Within AM05, La2Ag3Ni (Pmm2) is found to have a theoretical Eg of 0.00 eV. Within HSE06 hybrid DFT, InAl4As4Sb (R3m) is found to have a theoretical Eg of 1.32 eV. Within HSE06 hybrid DFT, Cs2K2Zn4Sb3P (Cm) ([001] axis strained uniaxially by +0.8%) is found to have a theoretical Eg of 0.74 eV. Within r2SCAN meta-GGA, Ti3TaAl2C2 (P3m1) (-0.75% equibiaxial strain in (10-10)) is found to have a theoretical Eg of 0.00 eV.